With r2SCAN+D4, we obtain for SiS2 (space group I4/mcm) a median optical transition energy of 7.704 eV.

With r2SCAN, we obtain for KAgPtF6 (space group P312) (-1% biaxial strain in the (0001) plane) a median optical transition energy of 7.668 eV, an energy relative to the unstrained structure of 0.617 meV atom⁻¹ and a mean in-plane stress σ∥ (positive = tensile) of -0.565 GPa.

Calculations on PoBiBr (space group P3m1) (+3% uniaxial strain along [11-20]) with HSE06+BSE yield a median optical transition energy of 2.982 eV.

Calculations on HgBrI (space group Cmc2_1) with HSE06+BSE yield a median optical transition energy of 5.883 eV.